the aqueous process yielding Si(OH)(NHSiH3)2(OC(O)(CH3)) + SiH3(NH2) from CH3COOH + Si(OH)(NHSiH3)3 (1 mol dm⁻³ in pure water, undissociated forms, no explicit solvent) was studied in ωB97M-V/C-PCM//B3LYP-D4 (remark: checked against only a few measurements), where its Gibbs free energy of reaction at 25 °C equals -19.3 kJ/mol. Within r²SCAN, Hf on In's site next to interstitial F in InGaZnO4 (space group P2/m) (with its cations ordered, on the In site with 6 O neighbours at a mean 2.19 Å, net spin 0 μB at charge +2 and 1 μB at charge +1) (remark: the same atoms are lower as another defect; one charge would lose its carrier to a band; this method missed its lab check) is found to have a trap level E_t − E_v (2+/+) of -0.85 eV and a trap depth E_c − E_t (2+/+) of 2.64 eV. Within HSE06 on r²SCAN geometries, AlAs (F-43m) with Ge on 3.12% of the As sites (6.8×10²⁰ cm⁻³) (periodic array of neutral dopants, at the undoped r2SCAN lattice, no spin-orbit coupling) (remark: not checked against measurements) is found to have a Bloch spectral weight of the unfolded band at the Fermi level E_F of 68 %, a contribution of germanium orbitals to the band on the Fermi surface (FS) of 16 % and a projected weight of the undoped band on the atom to be replaced, at the Fermi surface of 2.6 %. Within transition-state theory on rev-vdW-DF2 with r²SCAN+rVV10's prefactor, the sodium adatom on graphene (remark: the same calculation in r2SCAN+rVV10 missed its lab check on barriers; only a scale, as the barrier is under 3 kT) is found to have a single-path hopping rate in the most favourable direction at 25 °C of 4.2e+11 s⁻¹, a single-path hopping rate in the most favourable direction at 100 °C of 7.5e+11 s⁻¹, a single-path hopping rate in the most favourable direction at 250 °C of 1.5e+12 s⁻¹ and a single-path hopping rate in the most favourable direction at 400 °C of 2.1e+12 s⁻¹. Within LAK on r²SCAN geometries, α-Ga2O3 (R-3c) with Ce on 3.12% of the Ga sites (1.3×10²¹ cm⁻³) (periodic array of neutral dopants, at the undoped r2SCAN lattice, no spin-orbit coupling) (remark: not checked against measurements; dopant states pin the Fermi level, so the carrier count is an estimate) is found to have a doping-induced conduction band edge shift (aligned at the host cores) of 0.133 eV, an unfolded weight at the conduction band edge E_c of 91 %, a cerium character of the conduction band edge of 1.2 % and an E_c(minority spin) − E_c(majority spin) of 0.007 eV. Within HSE, an N dangling bond (backed by two Si) with added F near the interface of Si3N4 on the polar faces of Al0.25Ga0.75N (4.6 Å into the amorphous Si3N4 from interface 2, the N face, (000-1), of Al0.25Ga0.75N against Si3N4) (remark: one site in one model; a lower structure may be missing; the passivant doesn't stay bonded at the defect; the defect moves or rebonds away from this site; this method missed its lab check) is found to have an energy of the -1/-2 transition level relative to the valence-band edge of Al0.25Ga0.75N of 2.94 eV. the aqueous cleavage of the Si-Si bond of SiH(OSiH3)(SiH3)-SiH3 (a cluster model of silicon's native oxide) by F⁻ with NH4⁺ (3 further explicit waters, etchant at 1 mol/L, its parts already together, an alternative to the lowest path found, direct path with no adduct) was studied in ωB97M-V/C-PCM//B3LYP-D4 (remark: this method missed its lab check), where its overall free-energy barrier ΔG‡ (25 °C, largest climb from the reactants or any earlier minimum) equals 76.3 kJ/mol. Within r²SCAN, an O atom (bonded to 2 Ga and 1 Zn; 3.52 Å from the defect) at an O vacancy holding one H (charge +1; as H on metal; the missing O was bonded to 1 Ga and 3 Zn; nearest metals Ga at 1.8 Å, Zn at 2.1 Å, Zn at 2.6 Å, Zn at 2.8 Å and Ga at 3.2 Å) in amorphous gallium zinc oxide with an atomic Ga:Zn ratio of 1:5 (remark: such values missed their lab check; a learned potential made the glass) is found to have a ¹⁷O C_Q of 5.54 MHz and an EFG tensor asymmetry of 0.66.